First-principles data

At the r2SCAN+rVV10 level, a surface F atom (bonded to Al, and to Mg of the adsorbate; 0.2 Å above the adsorbate-free surface's top heavy atom; one of 2 alike) beside intact adsorbed MgCp2 on F-terminated amorphous Al2O3 (7.2 F nm⁻²) (adsorption density 0.90 nm⁻²) (remark: one small patch, and a learned potential made the glass; the surface is metastable, as it has a lower form; partly dissociated, with a bond stretched by over 18%; a bond of the surface opens) shows a bond distance R(F–Al) of 1.72 Å and a d(F–Mg_ads) of 1.97 Å. According to r2SCAN+rVV10, an F atom (bonded to Al of the surface; one of 2 alike) of reacted NF3 (split into N (on Al) and 3 × F (on Al)) on clean Al(111) (adsorption density 0.91 nm⁻²) (remark: other products may be lower) has an interatomic distance of the F-Al bond (adsorbate to substrate) of 1.66 Å and a z − z(top heavy atom of the adsorbate-free surface) of 2.7 Å.